| compound | system | theory | remark | result |
|---|---|---|---|---|
| amorphous Al2O3 with 7.2 OH/nm² | reaction O-[C3H9Si]* + GaMe3 → O-GaMe2* + [C3H9Si]Me (GaMe3 = trimethylgallium) at a full inhibitor layer of (dimethylamino)trimethylsilane (bound by SiMe3(NMe2) + H* → SiC3H9* + C2H7N; 2.7 per nm²), surface cell area 1.11 nm² | ωB97M-V//r²SCAN+rVV10 | not checked against measurements; one patch of a glass that a learned potential made; the slab has a lower form | apparent barrier (transition state vs. separated reactants) 1.11 eV; ΔE‡ (from the adsorbed state) 1.75 eV; final-state energy with products adsorbed, relative to reactants at infinite separation -0.19 eV; energy of the separated products relative to the separated reactants 0.45 eV |
| amorphous SiO2 with 4.1 OH per nm² | reaction MoF6 → MoF5* + F* at a full inhibitor layer of butylphosphonic acid (bound by BuPO3H2 + OH* → PC4H10O3* + H2O; 3.4 per nm²), less one molecule per cell,, 1.45 nm² cell | HSE06-D3(BJ)//r²SCAN+rVV10 | not checked against measurements; an unconfirmed saddle; one patch of a glass that a learned potential made; the slab has a lower form | apparent barrier (transition state vs. separated reactants) 0.75 eV; ΔE‡ (from the adsorbed state) 1.71 eV |
| bare copper(111) | reaction Hf(NMe2)4 → C8H23HfN4* + H* (by C-H scission; Hf(NMe2)4 = tetrakis(dimethylamido)hafnium) at a full inhibitor layer of methanethiol (bound by MeSH → CH3S* + ½ H2; 6.1 per nm²), surface cell area 1.48 nm² | rev-vdW-DF2//r²SCAN+rVV10 | not checked against measurements; an unconfirmed saddle; the inhibitors move aside, over an unknown barrier | apparent barrier (transition state vs. separated reactants) 1.36 eV; ΔE‡ (from the adsorbed state) 1.96 eV |
| amorphous Ta2O5 surface of 4.7 OH/nm² carrying the O-MoO2Cl* product of the MoO2Cl2 step O-H* + MoO2Cl2 → O-MoO2Cl* + HCl | reaction MoO2Cl* + H2 → MoHOCl(OH)*, surface cell area 1.27 nm² | optB88-vdW//r²SCAN+rVV10 | not checked against measurements; one patch of a glass that a learned potential made; the precursor's own reaction is doubtful; the reference surface relaxed to a lower form; the slab has a lower form | apparent barrier (transition state vs. separated reactants) 1.53 eV; final-state energy with products adsorbed, relative to reactants at infinite separation 0.37 eV |
| amorphous HfO2 with 6.7 OH/nm² | reaction O-H* + Ru(tmm)(CO)3 → O-Ru(CO)3(tmm·H)* (Ru(tmm)(CO)3 = tricarbonyl(trimethylenemethane)ruthenium) at a full inhibitor layer of trimethoxy(propyl)silane (bound by Si(nPr)(OMe)3 + H* → SiC5H13O2* + CH4O; 2.5 per nm²), less one molecule per cell,, surface cell area 1.19 nm² | ωB97M-V//r²SCAN+rVV10 | not checked against measurements; one patch of a glass that a learned potential made | apparent barrier (transition state vs. separated reactants) 1.05 eV; ΔE‡ (from the adsorbed state) 1.78 eV; ΔETS = ETS(with inhibitor) − ETS(without inhibitor), best site on each surface 0.49 eV |
| bare ruthenium(0001) | reaction HfCp(NMe2)3 → Hf(C5H5)(NMe2)2* + NMe2* (HfCp(NMe2)3 = (cyclopentadienyl)tris(dimethylamido)hafnium) at a full inhibitor layer of ethanol (bound by EtOH → C2H5O* + ½ H2; 5.7 per nm²), surface cell area 1.57 nm² | r²SCAN+rVV10 | not checked against measurements; an unconfirmed saddle; includes a rearrangement of the surface; the inhibitors move aside, over an unknown barrier | apparent barrier (transition state vs. separated reactants) 1.27 eV; ΔE‡ (from the adsorbed state) 1.91 eV; ΔETS = ETS(with inhibitor) − ETS(without inhibitor), best site on each surface 3.75 eV |
| amorphous SiCN:H with a hydrogen content of 39 at.% (simulation cell Si36N22C28H54) | reaction Si-H + CH3OH → Si-OCH3 + H2 of one molecule with one Si-H bond, at one 1.49 Å bond picked for a low product, with the attacked Si bonded to 1 H, 1 N and 2 C, and the leaving H to 1 Si | PBE0-D3(BJ) on r²SCAN+rVV10 geometries | barely checked against measurements; the glass is a bond-switching model; probably about 0.2 eV too low, to judge by coupled cluster on molecules | energy of the activated complex relative to the free gas and the bare glass 1.25 eV; ETS − E(lowest state of the molecule beside the bond) 1.80 eV |
| AlN(0001) with a mixed 3:1 NH2:NH3 termination, one group on every top Al atom | reaction Mo(C6H6)2 → Mo(C6H6)* + C6H6, surface cell area 1.00 nm² | HSE06-D3(BJ)//r²SCAN+rVV10 | r2SCAN+rVV10 missed its lab check on barriers; a lower path may exist; a structure isn't fully relaxed; from a constrained structure, not a true saddle; the polar slab has an unscreened field | apparent barrier (transition state vs. separated reactants) 1.77 eV |
| pristine (100) surface of TiN | reaction WF6 → WF5* + F* at a full inhibitor layer of butanethiol (bound by BuSH → C4H9S* + ½ H2; 5.6 per nm²), surface cell area 1.78 nm² | r²SCAN+rVV10 | not checked against measurements; an unconfirmed saddle; other bonds change too; the inhibitors move aside, over an unknown barrier; the reference layer relaxed to a lower form | apparent barrier (transition state vs. separated reactants) 0.94 eV; ΔETS = ETS(with inhibitor) − ETS(without inhibitor), best site on each surface 4.07 eV |
| bare tungsten(110) | reaction HfCp(NMe2)3 → C11H22HfN3* + H* (by C-H scission; HfCp(NMe2)3 = (cyclopentadienyl)tris(dimethylamido)hafnium), surface cell area 1.13 nm² | rev-vdW-DF2//r²SCAN+rVV10 | r2SCAN+rVV10 missed its lab check on barriers; crowded by its periodic images | apparent barrier (transition state vs. separated reactants) -2.67 eV |
| phosphosilicate glass with one P to eight Si (modelled as Si32P4O74) | reaction P=O + H2O → P(OH)-OH of one molecule with one P=O bond, at one 1.46 Å bond picked as typical, with the attacked P bonded to 4 O, and the double bond's O to 1 P | rev-vdW-DF2 on r²SCAN+rVV10 geometries | barely checked against measurements; the glass is a bond-switching model; probably about 0.2 eV too low, to judge by coupled cluster on molecules | energy of the activated complex relative to the free gas and the bare glass 0.98 eV; ETS − E(lowest state of the molecule beside the bond) 1.54 eV |
| disordered RuO2 layer on Ru(0001), with 3.8 OH per nm² (a model of ruthenium's native oxide) | reaction Ru(tmm)(CO)3 → Ru(tmm)(CO)2* + CO (Ru(tmm)(CO)3 = tricarbonyl(trimethylenemethane)ruthenium) at a full inhibitor layer of bis(dimethylamino)dimethylsilane (bound by SiMe2(NMe2)2 + H* → SiC4H12N* + C2H7N; 1.9 per nm²), less one molecule per cell,, 1.57 nm² cell | optB88-vdW//r²SCAN+rVV10 | not checked against measurements; an unconfirmed saddle; its electronic state is in doubt; one patch of a glass that a learned potential made | apparent barrier (transition state vs. separated reactants) 0.55 eV; ΔE‡ (from the adsorbed state) 1.54 eV; ΔETS = ETS(with inhibitor) − ETS(without inhibitor), best site on each surface 0.25 eV |
| amorphous TiO2 with 4.1 OH per nm² | reaction O-H* + HfCl4 → O-HfCl3* + HCl at a full inhibitor layer of acetylacetone (enol) (bound by Hacac + OH* → C5H7O2* + H2O; 2.0 per nm²), less one molecule per cell,, 1.46 nm² cell | optB88-vdW//r²SCAN+rVV10 | not checked against measurements; one patch of a glass that a learned potential made | apparent barrier (transition state vs. separated reactants) -0.87 eV; ΔE‡ (from the adsorbed state) 0.77 eV; ΔETS = ETS(with inhibitor) − ETS(without inhibitor), best site on each surface 0.51 eV; final-state energy with products adsorbed, relative to reactants at infinite separation -1.47 eV; energy of the separated products relative to the separated reactants -1.03 eV |
| a-Si3N4 slab terminated by NH2 (4.3 nm⁻²) and NH (4.3 nm⁻²) | reaction [C2HN3]H* + RuO4 → [C2HN3]ORuO2(OH)* at a full inhibitor layer of 1,2,4-triazole (bound by triazole + NH2* → C2H2N3* + NH3; 3.4 per nm²), surface cell area 1.16 nm² | rev-vdW-DF2//r²SCAN+rVV10 | not checked against measurements; its edge-sharing tetrahedra may be unusually reactive; one patch of a glass that a learned potential made; the slab has a lower form | apparent barrier (transition state vs. separated reactants) 0.68 eV; ΔE‡ (from the adsorbed state) 1.16 eV; final-state energy with products adsorbed, relative to reactants at infinite separation -1.30 eV |
| hydroxylated monoclinic ZrO2(-111), with 4.5 bridging OH per nm² | reaction O-H* + Zr(NMe2)4 → O-Zr(NMe2)3* + HNMe2 (Zr(NMe2)4 = tetrakis(dimethylamido)zirconium) at a full inhibitor layer of acetic acid (bound by AcOH + OH* → C2H3O2* + H2O; 4.5 per nm²), less one molecule per cell,, 1.33 nm² cell | rev-vdW-DF2//r²SCAN+rVV10 | not checked against measurements; an unconfirmed saddle | apparent barrier (transition state vs. separated reactants) -0.81 eV; ΔE‡ (from the adsorbed state) 0.02 eV; ΔETS = ETS(with inhibitor) − ETS(without inhibitor), best site on each surface 1.19 eV |
| a-BN (sp²) | reaction B-N + NH3 → B-NH2 + H-N of one molecule with one B-N bond, lowest obtained in a survey of bonds of the same type | r²SCAN on r²SCAN+rVV10 geometries | barely checked against measurements; the glass is a bond-switching model; probably about 0.2 eV too low, to judge by coupled cluster on molecules | energy of the activated complex relative to the free gas and the bare glass -0.82 eV |
| bare platinum(111) | reaction [C2H3O2]* + MoCl5 → Cl* + [C2H3O2]MoCl4* at a full inhibitor layer of acetic acid (bound by AcOH → C2H3O2* + ½ H2; 7.2 per nm²), less one molecule per cell,, surface cell area 1.67 nm² | rev-vdW-DF2//r²SCAN+rVV10 | not checked against measurements | apparent barrier (transition state vs. separated reactants) -0.31 eV |
| bare Mo(110) | reaction Ru(EtCp)2 → C14H17Ru* + H* (by C-H scission; Ru(EtCp)2 = bis(ethylcyclopentadienyl)ruthenium) at a full inhibitor layer of acetylacetone (enol) (bound by Hacac → C5H7O2* + ½ H2; 3.3 per nm²), 1.54 nm² cell | optB88-vdW//r²SCAN+rVV10 | not checked against measurements | apparent barrier (transition state vs. separated reactants) 1.92 eV; ΔE‡ (from the adsorbed state) 2.73 eV; ΔETS = ETS(with inhibitor) − ETS(without inhibitor), best site on each surface 4.40 eV; final-state energy with products adsorbed, relative to reactants at infinite separation 1.22 eV |
| amorphous SiOCN with 11% H (modelled as Si40O40N18C10H14) | reaction Si-N + HCl → Si-Cl + H-N of one molecule with one Si-N bond, at one 1.81 Å bond picked as typical, with the attacked Si bonded to 2 O and 2 N, and the leaving N to 3 Si at angles of 106° and 127° to the bond | PBE0-D3(BJ) on r²SCAN+rVV10 geometries | barely checked against measurements; the glass is a bond-switching model; probably about 0.2 eV too low, to judge by coupled cluster on molecules | energy of the activated complex relative to the free gas and the bare glass 1.41 eV; ETS − E(lowest state of the molecule beside the bond) 1.48 eV |
| B-doped silica glass with B/Si = 4/15 (simulated as Si30B8O72) | reaction B-O + NH3 → B-NH2 + H-O of one molecule with one B-O bond, site-averaged over 3 representative bonds | rev-vdW-DF2 on r²SCAN+rVV10 geometries | barely checked against measurements; the glass is a bond-switching model; probably about 0.2 eV too low, to judge by coupled cluster on molecules | energy of the activated complex relative to the free gas and the bare glass 0.76 eV |
| amorphous HfSiO4 | reaction Hf-O + H2O → Hf-OH + H-O of one molecule with one Hf-O bond, lowest found in a search over such bonds | PBE0-D3(BJ) on r²SCAN+rVV10 geometries | barely checked against measurements; a learned potential made the glass; probably about 0.2 eV too low, to judge by coupled cluster on molecules; the search is unsure in glasses with a metal; the molecule may have easier ways to react; the attacked bond doesn't fully break | energy of the activated complex relative to the free gas and the bare glass -0.65 eV |
| amorphous Si4O5N2 | reaction Si-N + HF → Si-F + H-N of one molecule with one Si-N bond, at one 1.73 Å bond picked as typical, with the attacked Si bonded to 2 O and 2 N, and the leaving N to 3 Si at angles of 131° and 131° to the bond | PBE0-D3(BJ) on r²SCAN+rVV10 geometries | barely checked against measurements; a learned potential made the glass; probably about 0.2 eV too low, to judge by coupled cluster on molecules; the highest of 2 saddles; the attacked bond doesn't fully break; a higher saddle may lie on the way | energy of the activated complex relative to the free gas and the bare glass 0.89 eV; ETS − E(lowest state of the molecule beside the bond) 1.31 eV |